Computed values

- Be [P63/mmc], at 2.5 GPa: PBEsol a-axis length 2.238 angstrom, cell parameter along the c axis 3.543 angstrom, density ρ 1.948 g/cm³, nearest-neighbor distance averaged over all atoms 2.192 angstrom, shortest Be nearest-neighbour distance 2.192 angstrom, longest Be bond length in the first coordination shell 2.238 angstrom; vs expt.: Be (P63/mmc) at ambient pressure: density 1850 kg/m³ (at STP); Be (hex, P63/mmc) at ambient pressure: a = 2.286, c = 3.584 Å
- AlAs: PBEsol electron effective mass m* 0.31 m_e; vs expt.: electron mass 0.35 m_e (zincblende, 300 K)